formula	space group	system	functional	remark	formation energy per atom [eV/atom]	lab value
ZnCuBa$_2$	R3m	-	r²SCAN+SOC	doubtful: it includes the strain energy of another functional's geometry	-0.12	-
CaPtP	P-6m2	-	r²SCAN+D3(BJ)+SOC	doubtful: it includes the strain energy of another functional's geometry	-1.25	-
AgCuIn2Te4	I-42m, no. 121	-	DFT (PBEsol)	-	-0.22	-
MoBi$_2$O$_6$	Aea2	-	DFT (PBEsol)	-	-1.66	-
ZrAg$_2$K$_2$Te$_4$	C222	-	DFT (PBEsol)	-	-0.73	-
ScTa3Nb5	Imm2	-	hybrid DFT (HSE06)	-	0.09	-
ordered Sn$_{1.5}$Ge$_{1.5}$Cl$_8$	P1	-	DFT-LDA	doubtful: it includes the strain energy of another functional's geometry	-0.99	-
ZnNiRuHf	Pmmm	-	DFT (r2SCAN)	-	-0.46	-
Sc2Co3Cu4	Fmmm	-	DFT (PBEsol)	-	-0.24	-
CaBa$_2$SeO$_6$	Fm-3m	-	DFT-LDA	doubtful: it includes the strain energy of another functional's geometry	-2.61	-
Rb$_3$CsTeSSe$_4$	Cm	-	hybrid DFT (HSE06)	-	-0.89	-
AlRu$_4$Ti$_2$Hf	Pmmm	-	MACE-MPA-0 (machine-learned potential)	-	-0.76	-
CdMgSn$_2$Pb$_2$Se$_6$	C2	-	mBEEF	doubtful: it includes the strain energy of another functional's geometry	-0.56	-
CdPbBr$_2$I$_2$	C2/m	-	N12	doubtful: it includes the strain energy of another functional's geometry	-0.71	-
MoReS2Se2	Pm	sheet, 1 layer	DFT-LDA	doubtful: it includes the strain energy of another functional's geometry	-0.57	-
AlAgCo$_2$	P-6m2	-	DFT-LDA	doubtful: it includes the strain energy of another functional's geometry	0.14	-
MoB-type tungsten monoboride	-	-	SG4	doubtful: it includes the strain energy of another functional's geometry	-0.45	formation enthalpy = -71.1 kJ/mol (tetragonal, 298 K)
NbTaSc$_2$O$_8$	P2	-	SCAN	doubtful: it includes the strain energy of another functional's geometry	-3.48	-
Ta5Nb2	I4/mmm	-	SevenNet-l3i5 (machine-learned potential)	-	0.00	-
Al$_4$Mo	I4/m	-	DFT (r2SCAN)	-	-0.25	-
Sr3Li2AuSn3	R32	-	r²SCAN+SOC	-	-0.66	-
Ta6Mo5Co	Immm	-	DFT (r2SCAN)	-	-0.17	-
AgAuTa	P4/nmm	-	hybrid DFT (HSE06)	doubtful: it includes the strain energy of another functional's geometry	-0.09	-
FrYO2	P63/mmc	-	DFT (r2SCAN)	-	-2.80	-
ordered PtGe$_{0.5}$Si$_{0.5}$	Pmc2$_1$	-	DFT (PBEsol)	-	-0.61	-
SnGeSeTe	R3m	-	DFT-LDA	doubtful: it includes the strain energy of another functional's geometry	-0.22	-
Rb4IrO4	I4/m	-	DFT (PBEsol)	not the ground state	-1.20	-
sodium hydrogen difluoride (NaHF$_2$)	Pnnm	-	SCAN	doubtful: it includes the strain energy of another functional's geometry	-2.40	NaHF2 (R-3m): formation enthalpy = -216.6 kcal/mol (298 K)
PbAgCsF$_6$	P312	-	SevenNet-0 (machine-learned potential)	-	-1.98	-
RbIF	I4/mmm	-	hybrid DFT (HSE06)	doubtful: it includes the strain energy of another functional's geometry	-1.86	-
Zn$_2$Sr$_5$	C2/c	-	DFT (r2SCAN)	-	-0.09	-
BaNi2Ga2	I4/mmm	-	hybrid DFT (HSE06)	doubtful: it includes the strain energy of another functional's geometry	-0.24	-